Calculated properties

| Formula | Case | Theory | Remark | Total electron-impact ionization cross section at 10 eV [Å²] | Total electron-impact ionization cross section at 12 eV [Å²] | Total electron-impact ionization cross section at 15 eV [Å²] | Total electron-impact ionization cross section at 20 eV [Å²] | Total electron-impact ionization cross section at 30 eV [Å²] | Total electron-impact ionization cross section at 50 eV [Å²] |
|---|---|---|---|---|---|---|---|---|---|
| gaseous Zn(SiH3)2 | name: bis(silyl)zinc | binary-encounter-Bethe (BEB) theory on Hartree-Fock orbitals with an ωB97M-V threshold | not checked against measurements | 0.298 | 0.865 | 2.77 | 5.80 | 9.65 | 12.0 |
| gaseous MoCl4Br | name: bromotetrachloromolybdenum | binary-encounter-Bethe (BEB) theory on Hartree-Fock orbitals with an ωB97M-V threshold | not checked against measurements; its ionization threshold is unsure; Hartree-Fock's electronic state may differ from DFT's | 0.0483 | 0.255 | 2.08 | 6.85 | 13.2 | 18.2 |
| gaseous NbF2 | name: niobium difluoride | binary-encounter-Bethe (BEB) theory on Hartree-Fock orbitals with an ωB97M-V threshold | not checked against measurements; Hartree-Fock's electronic state may differ from DFT's | 0.256 | 0.623 | 1.18 | 2.21 | 4.00 | 5.57 |
| gaseous SiH2(CO) | name: carbonyldihydridosilicon | binary-encounter-Bethe (BEB) theory on Hartree-Fock orbitals with an ωB97M-V threshold | not checked against measurements | 0.268 | 0.787 | 1.66 | 3.11 | 5.19 | 6.67 |
| gaseous MnI(CO)3 | name: tricarbonyliodomanganese | binary-encounter-Bethe (BEB) theory on Hartree-Fock orbitals with an ωB97M-V threshold | not checked against measurements; its ionization threshold is unsure; Hartree-Fock's electronic state may differ from DFT's; a ground state's spin is unsure | 0.494 | 1.66 | 3.36 | 5.83 | 10.3 | 14.1 |
| gaseous In(NHMe)3 | name: tris(methylamido)indium | binary-encounter-Bethe (BEB) theory on Hartree-Fock orbitals with an ωB97M-V threshold | not checked against measurements | 0.683 | 1.62 | 3.39 | 7.43 | 13.4 | 18.7 |
| gaseous AlCl2(Me-amd) | name: dichloro(N,N'-dimethylacetamidinato)aluminium | binary-encounter-Bethe (BEB) theory on Hartree-Fock orbitals with an ωB97M-V threshold | not checked against measurements | 0.198 | 0.590 | 2.68 | 7.35 | 14.4 | 20.5 |
| gaseous SeEtCl | name: chloro(ethyl)selenium | binary-encounter-Bethe (BEB) theory on Hartree-Fock orbitals with an ωB97M-V threshold | not checked against measurements | 0.311 | 0.850 | 2.18 | 5.13 | 9.12 | 12.2 |
| gaseous RhCl(PF3) | name: chloro(trifluorophosphine)rhodium | binary-encounter-Bethe (BEB) theory on Hartree-Fock orbitals with an ωB97M-V threshold | not checked against measurements; Hartree-Fock's electronic state may differ from DFT's; a ground state's spin is unsure | 0.0351 | 0.539 | 1.82 | 4.08 | 7.84 | 11.5 |
| gaseous Et2S2 | name: diethyl disulfide | binary-encounter-Bethe (BEB) theory on Hartree-Fock orbitals with an ωB97M-V threshold | not checked against measurements | 0.370 | 1.20 | 3.02 | 7.08 | 12.9 | 17.4 |
| gaseous 4-NCC6H4NH2 | name: 4-aminobenzonitrile | binary-encounter-Bethe (BEB) theory on Hartree-Fock orbitals with an ωB97M-V threshold | not checked against measurements | 0.315 | 0.980 | 2.36 | 5.49 | 10.7 | 15.4 |
| gaseous MoH2Cl3 | name: trichlorodihydridomolybdenum | binary-encounter-Bethe (BEB) theory on Hartree-Fock orbitals with an ωB97M-V threshold | not checked against measurements; Hartree-Fock's electronic state may differ from DFT's | 0.0681 | 0.285 | 1.40 | 4.92 | 9.55 | 13.2 |